Computed values

hybrid DFT (HSE06) run on As dangling bond (backed by two Ga and one As) with added OH near the interface of Al2O3 on As-terminated GaAs(001), 1.2 Å from interface 2 on the GaAs side, bottom As-terminated GaAs(001) surface in contact with Al2O3 (remark: one site in one model; the site was built around H, so may be tight; a lower structure may be missing; the passivant doesn't stay bonded at the defect; the defect moves or rebonds away from this site; its depth differs with its charge; not checked against measurements) finished: passivation reaction energy (negative if exothermic) exchanging atoms with O2 molecules and H2 molecules at a Fermi level at mid-gap of GaAs = -3.42 eV, ΔEr of passivation by H2O releasing 1/2 H2 (ΔEr < 0 exothermic), EF = midgap of GaAs = -0.80 eV
HISS run on SiO2 on biaxially strained Si0.75Ge0.25(110) (in-plane lattice constant of Si), Si dangling bond (backed by three Si, a centre of the Pb family) with added OH near the interface, depth in Si0.75Ge0.25 = 1.0 Å, relative to interface 1 (remark: one site in one model; the site was built around H, so may be tight; a lower structure may be missing; its depth differs with its charge; not checked against measurements) finished: passivation reaction energy (negative if exothermic) exchanging atoms with O2 molecules and H2 molecules at a Fermi level at mid-gap of Si0.75Ge0.25 = -4.42 eV, ΔEr of passivation by H2O releasing 1/2 H2 (ΔEr < 0 exothermic), EF = midgap of Si0.75Ge0.25 = -1.66 eV